Calculated properties

crystal, symmetry, theory, electron density-of-states effective mass [m_0], NC (300 K) [cm^-3], separation between the lowest conduction band and the next one of the same spin [eV], effective mass of holes [m_0], density of states effective mass of holes [m_0], effective density of states at the valence band edge at room temperature [cm^-3]
MnTe6Tl2Zr2, C2/m, r²SCAN+rVV10, 2.4, 9.1e+19, 0.00, 0.55, 1.1, 3e+19